Calculated properties

Al self-diffusion along the Σ11 (113)[1-10] symmetric tilt grain boundary in fcc Al by PBEsol (remark: the same calculation in r2SCAN missed its lab check) → E$_{m}$ of the Al vacancy along [1$\bar{1}$0] 0.18 eV, E$_{m}$ of the Al vacancy along [33$\bar{2}$] 0.55 eV, migration energy of the Al self-interstitial atom (SIA) in the [33$\bar{2}$] direction 0.44 eV
Al self-diffusion along the coincidence interface of Al(111) with N-terminated TiN(111), 13:12 surface unit cells, twist angle 16.1°, in-plane strain in TiN of -1.7% and -1.7% by r2SCAN (remark: this method missed its lab check; an idealized interface; may depend on the cell's width; the interface's composition is only metastable; the clean interface may be only metastable) → E$_{m}$ of the Al vacancy along [$\bar{1}$01] 1.38 eV, E$_{m}$ of the Al vacancy along [1$\bar{2}$1] 1.38 eV